DFT results

- Be1 Se2 Zn1 (Pna2₁), (110)-oriented surface, Se-terminated, with Be beneath, from the bulk band edges: HSE06 hybrid DFT CBM depth below vacuum 2.69 eV
- As1 B2 P1 (P-4m2), As-on-B antisite defect, in the growth regime where the defect forms most readily: r²SCAN with HSE06 band edges defect formation energy with EF halfway between the VBM and CBM 3.86 eV
- A-type La₂O₃, substitutional Al impurity at the La site adjacent to an O self-interstitial: r2SCAN meta-GGA (remark: the host may rearrange around Al_La–O_i(+2)) ε(2+/+) − Ev 0.12 eV
- Bi₁.₃La₀.₇Sn₂O₇ (Fd-3m), random-alloy phase: r2SCAN meta-GGA (remark: The cell didn't keep the structure that is given, since the atoms of one kind of site moved 0.31 Å together, so its values are those of a distorted form) formation energy per atom -2.05 eV per atom